AgCo (R-3m) (spins alternating (10-11) planes) was studied in WC, where its atomic volume equals 14 Å3/atom.
N2OTi2 (Cmc21) (+1% uniaxial strain along [100]) was studied in PBEsol (remark: doubtful: the k-points may have missed a band edge, or a crossing of bands), where its electron effective mass m* equals 0.94 m₀.
Within PBE, AgMn6N2Zn (P4/mmm) is found to have a magnetization M of 1.0 μB/atom.
BiIn3O6 (R3) was studied in LDA, where its atomic volume equals 13 Å3/atom.